Simulation summary

* LaIr₃B₂ [P6/mmm]: r2SCAN bulk modulus B0 247 GPa
* Mg₄CrS₅ [Cc]: r2SCAN bulk modulus B0 80 GPa
* RbHfNOF6 [P3m1]: r²SCAN+rVV10 bulk modulus B0 23 GPa
* MgCrCo2P2 [P21/m]: r2SCAN bulk modulus B0 154 GPa